DFT results

At the DFT-PBEsol level, NbMoRuC in P-6m2 shows a volume of 13.1 Å³ per atom. According to N12, AlAu2Zr in Fm-3m has a volume of 17.9 Å³ per atom.